Crystal; Space group; Case; Method; Magnetic moment [μB/atom]
vanadium monosulfide (VS); P6_3mc; spin-parallel state; DFT-PBEsol; 1.1